otherwise clean InP(110) surface, reaction C(CH3)3* → H* + CH2C(CH3)2(g) (β-hydride elimination; the group's β H atom goes to a surface P atom that is bonded to its site) at two bonded surface atoms (In-C(CH3)3 and bare P), 1.47 nm² cell | r2SCAN+rVV10 | zero-point energy correction to the reaction energy to the separated products: -0.10 eV
H-Si(110) surface with each top Si atom singly terminated, etch step F2(g) → F (on a further H) + F (on the site's own Si), with the surface's Si-Si (the named bond) and Si-H parted, which frees HF, with the surface's Si-Si formed (the first reaction of F2 near the Si-Si back bond of (*Si)(*SiH)2SiF), 1.25 nm² cell | r2SCAN+rVV10 | ZPE correction to the reaction energy (separated reactants → product): 0.08 eV
H-covered Si0.5Ge0.5(100) surface (2×1, 1 H on each dimer atom), etch step (*Ge)2(*SiH)Ge• + SF4(g) → (*Ge)2(*SiH)GeF + SF3(g) (the dangling bond taking F from SF4), 1.22 nm² cell | r2SCAN+rVV10 (remark: a structure isn't fully relaxed; one random arrangement of the alloy) | change in zero-point energy from isolated reactants to isolated products: -0.06 eV
hydroxylated monoclinic-phase ZrO2(001) at 7.5 bridging OH per nm², reaction O-H* + O-Ta(NMe2)4* → (O)2Ta(NMe2)3* + HNMe2 (later ligand exchange; following O-H* + Ta(NMe2)5 → O-Ta(NMe2)4* + HNMe2; the grafted Ta is bonded to two O of the surface), 1.07 nm² cell | r2SCAN+rVV10 (remark: other bonds change too) | zero-point correction to the reaction energy to the separated products: -0.07 eV
Zr2Al2O7 with an amorphous structure, reaction Al-O + HCl → Al-Cl + H-O of one molecule with one Al-O bond, at one 1.83 Å bond picked for a low product, with the attacked Al bonded to 5 O, and the leaving O to 2 Al and 1 Zr at angles of 111° and 127° to the bond | r2SCAN+rVV10 (remark: a learned potential made the glass; other bonds change too; the molecule splits at another bond first; the attacked bond doesn't fully break) | ZPVE contribution to the reaction energy ΔE_r (w.r.t. the gas-phase reactant and guest-free glass): 0.16 eV
bare monoclinic HfO2(-111), reaction SiMe3Cl → SiMe3* + Cl* (dissociative adsorption), 1.31 nm² cell | r2SCAN+rVV10 (remark: the product has a lower form) | zero-point energy correction to the reaction energy from the separated reactants to the product: 0.00 eV
W(110)-(2×1)-O surface (0.5 ML, threefold hollow sites), reaction AlMe3 → AlMe2* + Me* (dissociative adsorption), 1.13 nm² cell | r2SCAN+rVV10 | zero-point energy correction to the reaction energy from the separated reactants to the product: 0.08 eV
adsorbate-free ZrN(100), etch step *NH2 + *NH → *N + NH3(g) (NH3 forming from NH2 and a neighbouring NH; once the site has reacted with 3 HCl), 1.36 nm² cell | r2SCAN+rVV10 (remark: its electronic state is in doubt; the initial surface may have a lower form) | zero-point correction to the reaction energy to the separated products: -0.07 eV
InAs(110) clean surface, reaction CBr4(g) → CBr3* + Br* (dissociative adsorption; CBr3 goes to the In atom and Br to the As atom) at two bonded surface atoms (bare In and bare As), 1.57 nm² cell | r2SCAN+rVV10 (remark: other bonds change too) | zero-point energy correction to the reaction energy from the separated reactants to the product: -0.01 eV
bare Ni(100), etch step ClF3(g) → Cl (on 4 Ni) + 3 F (each on 2 Ni) (ClF3 breaking its Cl-F bond), 0.96 nm² cell | r2SCAN+rVV10 | zero-point energy correction to the reaction energy, from separated reactants to product: 0.00 eV
otherwise clean Ge(001)-2×1 at ε∥ = −3.0%, reaction SiH3* → SiH2* + H* (decomposition of an adsorbed fragment; the group's H moves to a surface Ge atom that is three or more bonds from its site, and its Si atom bonds to a surface Ge atom that is two bonds from its site) at the two atoms of one dimer (Ge-SiH3 and Ge-H), 2.41 nm² cell | r2SCAN+rVV10 (remark: a state with two lone dangling bonds may have a lower, spin-polarized form) | zero-point energy correction to the reaction energy: -0.01 eV
amorphous Al2SiO5, reaction Al-O + HBr → Al-Br + H-O of one molecule with one Al-O bond, at one 1.81 Å bond picked as typical, with the attacked Al bonded to 4 O, and the leaving O to 3 Al at angles of 110° and 115° to the bond | r2SCAN+rVV10 (remark: a learned potential made the glass; other bonds change too; the attacked bond doesn't fully break; the search may have missed a lower form) | ZPVE contribution to the reaction energy ΔE_r (w.r.t. the gas-phase reactant and guest-free glass): 0.15 eV